PET-MAD (a learned potential, unrelaxed) gives the antimony impurity occupying germanium site 4 in plane 4, surrounded by 2 Ge and 2 Si, at an amorphous Ti₀.₃₃(Si,Ge)0.67 contact on Si₀.₅Ge₀.₅ (sample 1) an impurity segregation energy from the bulk of -0.199 eV. HSE06 with spin–orbit coupling gives B_Si at the a-Ti₀.₅₀Si₀.₅₀/Si contact (plane 4, site 4, 4 Si neighbours, sample 1) an impurity segregation energy from the bulk of -0.872 eV and an electron SBH shift of 0.565 eV. PET-MAD (a learned potential, unrelaxed) predicts that the P dopant occupying Si site 1 in plane 2 of an amorphous Ti₀.₅₀Si₀.₅₀ contact to Si (1 Ti and 4 Si nearest neighbors, sample 7) has an impurity segregation energy from the bulk of -0.0433 eV. PET-MAD (a learned potential, unrelaxed) predicts that the S-doped a-Ti₀.₃₃(Si,Ge)0.67/Si₀.₅Ge₀.₅ contact (sample 1, dopant on Ge site 1 of the film, next to 1 Ti, 3 Ge and 1 Si) has an impurity segregation energy from the bulk of -1.11 eV. HSE06 with spin–orbit coupling predicts that P_Si at the a-Co₀.₅₀Si₀.₅₀/Si contact (plane 4, site 1, 4 Si neighbours, sample 2) has an impurity segregation energy from the bulk of -1.01 eV and an electron SBH shift of -1.01 eV. r2SCAN (VASP, relaxed) gives the phosphorus interstitial at site 2 (2 Ti, 3 Ge and 1 Si neighbours) in an amorphous Ti₀.₅₀(Si,Ge)0.50 contact layer on Si₀.₅Ge₀.₅ (sample 17) an impurity segregation energy from the bulk of -1.24 eV, an electron SBH shift of -0.0767 eV and a V_doped − V_undoped of 1.51 Å^3. r2SCAN (our DFT code, unrelaxed) predicts that the In_Ge substitutional defect with 1 Ti, 1 Ge and 3 Si nearest neighbors at site 4 in plane 3 of Si₀.₅Ge₀.₅/a-Ti₀.₃₃(Si,Ge)0.67 interface sample 4 has an impurity segregation energy from the bulk of -0.734 eV and an electron SBH shift of 0.487 eV. r2SCAN (VASP, relaxed) gives As for Si in the film (site 6, with 7 Ti and 2 Si as neighbours) at a contact of amorphous Ti0.50Si0.50 on Si, wide sample 3 an impurity segregation energy from the bulk of -0.516 eV, an electron SBH shift of 0.000547 eV and a V_doped − V_undoped of 2.62 Å^3. PET-MAD (a learned potential, unrelaxed) predicts that Se in a void on the film side of the a-Ti₀.₅₀Si₀.₅₀/Si interface (sample 7, site 1, coordinated by 2 Ti and 4 Si) has an impurity segregation energy from the bulk of 2.23 eV. r2SCAN (VASP, relaxed) predicts that the Sn dopant occupying Si site 4 in plane 2 of an amorphous Ti₀.₅₀Si₀.₅₀ contact to Si (2 Ti and 4 Si nearest neighbors, sample 9) has an impurity segregation energy from the bulk of -0.595 eV, an electron SBH shift of 0.130 eV and a V_doped − V_undoped of 7.26 Å^3. PET-MAD (a learned potential, unrelaxed) predicts that the Se-doped a-Ti₀.₅₀(Si,Ge)0.50/Si₀.₅Ge₀.₅ contact (sample 23, dopant on Ge site 2 of the film, next to 3 Ti, 2 Ge and 1 Si) has an impurity segregation energy from the bulk of -1.28 eV. PET-MAD (a learned potential, unrelaxed) gives an amorphous Ti₀.₃₃Si₀.₆₇ contact on Si (sample 1) with Al in place of the Si atom at site 3 in the film (adjacent to 5 Ti and 2 Si) an impurity segregation energy from the bulk of -0.565 eV.